First-principles data

PBEsol gives the band of the Si-O stretch of OH bonded to Si (mixed with the bend of OH bonded to Si; motion of the slab's own bonds; 5 modes per cell) at the reacting site before the step O-H* + Si(nPr)Cl3 → O-Si(nPr)Cl2* + HCl on α-cristobalite SiO2(101) with a single-silanol density of 4.9 nm⁻² (1.6 nm² cell) a mean length of the stretching bonds of 1.641 Å.